## monoclinic VNO$_{2}$F$_{6}$ [C2/m]
r2SCAN+D3(BJ) results
density: 2.879 g/cm³
mean distance to the nearest neighbour: 1.589 Å
β of the conventional cell: 90.69 °

## In2PbCl2Br2 [C2/m], -2.4% biaxial strain in the (001) plane
HSE06 results
calculated smallest direct gap: 2.452 eV

## orthorhombic SrPd$_{6}$Bi [Cmmm]
SevenNet-l3i5 (machine-learned potential) results
volume: 18.3 Å³ per atom

## orthorhombic Ag$_{7}$In [Fmmm]
HSE06 results
lowest optical phonon at the zone centre (negative if imaginary): 67.63 cm⁻¹

## tetragonal VMnAl$_{2}$ [P4/mmm]
HSE06 results
remark: doubtful
shear modulus (Hill average): 74.81 GPa
Young's modulus (Hill average): 183.3 GPa
elastic constant C11: 247.4 GPa
elastic constant C12: 40.30 GPa
elastic constant C13: 54.13 GPa
elastic constant C33: 208.3 GPa

## trigonal AgSnGaF$_{6}$ [P3], biaxial ε$_{∥}$ = -0.75%, (0001) plane
r2SCAN+rVV10 results
energy relative to the unstrained cell: 0.846 meV/atom
mean in-plane stress, positive in tension: -0.933 GPa

## SnZn4Se5 [I4/mmm]
r²SCAN results
lattice constant a: 3.894 Å
lattice constant c: 27.04 Å
density: 6.280 g/cm³
mean distance to the nearest neighbour: 2.619 Å
shortest distance from Sn to its first shell of neighbours: 2.753 Å
longest distance from Sn to its first shell of neighbours: 2.849 Å

## Ti2ZrTaW4Si4 [Amm2]
r²SCAN results
energy of formation: -0.46 eV per atom

## tetragonal BaSrYVO$_{6}$ [I$\bar{4}$]
HSE06 results
remark: doubtful
mean electron mass: 1.01 electron masses

## SrCaZrVO6 [F-43m]
GGA-PBEsol results
net moment: 0.10 μB per atom

## tetragonal SrMg$_{2}$Ag$_{4}$ [I4/mmm]
HSE06 results
remark: doubtful: it includes the strain energy of another functional's geometry
energy of formation: -0.23 eV per atom

## orthorhombic Sn$_{3}$GeSi$_{2}$ [C222]
GGA-PBEsol results
remark: doubtful: it relaxed to a cell whose proportions differ from the given one's by over 8%
energy relative to the I-4m2 order: -0.206 meV/atom

## trigonal Cs$_{2}$LiVI$_{6}$ [P$\bar{3}$m1], [0001] axis strained by +3%, remaining dimensions unchanged
GGA-PBEsol results
net moment: 0.20 μB per atom

## tetragonal Ti$_{4}$WCu$_{3}$ [P4/mmm], biaxial ε$_{∥}$ = -4.5%, (100) plane
r²SCAN results
density of states within about 0.2 eV of the Fermi level: 0.967 states/eV per atom
spin polarisation near the Fermi level: 11.25 %
largest spin moment on one atom: 0.734 μB
energy relative to the unstrained cell: 28.95 meV/atom
mean in-plane stress, positive in tension: -5.397 GPa

## Zr3VSb2As2 [P-6m2]
r²SCAN results
energy of formation: -0.94 eV per atom

## orthorhombic Pb$_{4}$Ge$_{3}$Sn [Cmm2], biaxial ε$_{∥}$ = +3%, (100) plane
r²SCAN results
lattice constant a: 8.359 Å
lattice constant b: 9.462 Å
lattice constant c: 6.914 Å
density: 7.078 g/cm³
mean distance to the nearest neighbour: 2.678 Å
shortest distance from Sn to its first shell of neighbours: 2.671 Å